DFT (r2SCAN) gives Mg2SiO4 (P-3m1) a ΔEf of -3.01 eV per atom. When Mg2SiO4 (olivine, Pnma) is measured, the formation enthalpy is -2175.7 kJ/mol (298.15 K).
DFT (PBE) predicts that SmCuS2 (P21/c) (remark: 4f moments left out) has a magnetization M of 0.00 μ_B/atom.
DFT (r2SCAN) predicts that Ca2AuSb (Fm-3m) has a computed direct band gap of 0.51 eV.
DFT (r2SCAN) gives BaLaCoO4 (Cmmm) a density ρ of 6.87 g/cm3, an E_coh per atom of 5.79 eV per atom and a Fermi-level density of states of 0.10 per eV per atom.
DFT (PBE) gives CrSi2 (P6422) a computed electronic band gap of 0.35 eV. In experiments on it, the band gap is 0.3 eV (300 K).
hybrid DFT (HSE06) predicts that TlCu3S2 (P63/mmc) has a computed direct band gap of 1.69 eV, a density ρ of 4.71 g/cm3 and an energy relative to competing phases of 24 meV/atom.
hybrid DFT (HSE06) predicts that pilsenite (Bi4Te3) has a computed electronic band gap of 0.00 eV.
r²SCAN+rVV10 gives TlLuCdTe3 (Cmcm) a ΔEf of -0.91 eV per atom.
DFT (PBE) gives FeCoPt (I4mm) a density ρ of 13.15 g/cm3, an energy relative to competing phases of 81 meV/atom, an E_coh per atom of 5.23 eV per atom and a Fermi-level density of states of 0.84 per eV per atom.
r²SCAN+U predicts that BaMnSi2O6 (C2/c) has a ΔEf of -3.01 eV per atom.
HSEsol predicts that Ag2TeSe2S (Cmc21) has a magnetization M of 0.00 μ_B/atom.
optB86b-vdW gives BaBO2Cl (P21) a density ρ of 3.82 g/cm3 and an energy relative to competing phases of 16 meV/atom.
hybrid DFT (HSE06) predicts that K2Se3 (Pnma) has a computed direct band gap of 1.77 eV and a density ρ of 3.29 g/cm3. Experimentally, K2Se3 (Cmc21) has a density of 3.31 g/cm³ (directly measured, not X-ray density).
r²SCAN+rVV10 gives BaMgSb (P4/nmm) a maximum local magnetic moment of 0.27 μ_B, a saturation magnetization of 0.11 T and a modulus of the electron spin polarization P(EF) of 65 %.
LAK predicts that Li6AlP3 (I-4m2) has a density ρ of 1.81 g/cm3.
DFT (PBE) gives NdRe2B2 (Fddd) a bulk modulus K of 188 GPa.
DFT (r2SCAN) gives H2SO4 (C2/c) a density ρ of 2.09 g/cm3 and an energy relative to competing phases of -32 meV/atom.
RPBE gives KNi4Sb2 (R-3m) (compare: mixture) a volume calculated with the RPBE functional of 20.42 A^3/atom and an energy of formation E_f at the RPBE level of -0.214 eV per atom.
DFT (r2SCAN) predicts that K3VO(CO3)(O2)2 (Cm) has a ΔEf of -1.81 eV per atom.
DFT (PBE) predicts that C54-TiSi2 has a magnetization M of 0.00 μ_B/atom.
r²SCAN+U gives FeCrI2F2 (Pmna) a maximum local magnetic moment of 3.38 μ_B, a saturation magnetization of 0.00 T and an E(lowest non-FM order) − E(FM) of -11 meV per magnetic atom.
r²SCAN+rVV10 gives CsCdAs (Cmcm) an average volume per atom of 38.2 A^3/atom.
a learned potential, on a structure that the potential relaxed and DFT didn't predicts that MgRuGe (Pnma) has a V_MLIP (MLIP-relaxed geometry, not DFT-relaxed) of 16.17 A^3/atom, a MLIP formation energy (MLIP-relaxed structure, no DFT relaxation) of -0.305 eV per atom and an energy relative to competing phases from a machine-learning potential, on a geometry optimized with the potential but not with DFT of 41 meV/atom.
r²SCAN+rVV10 with independent particles and HSE06's gap, where absorption reaches 1 per μm gives ZrIBr (P21/m) (gap: HSE06, wavelength: 589, thickness: 500) (remark: by direct transitions alone, 0.15 eV above the indirect gap) a photon energy at which the absorption coefficient reaches 1 μm⁻¹ of 0.80 eV.